Calculated properties

double perovskite Lu₂NiMnO₆ (at 600 K) was studied in r2SCAN+U, where its median free path (heat carriers) equals 26 nm, its median speed (heat carriers) equals 2.8 km/s and its median lifetime (heat carriers) equals 8.1 ps.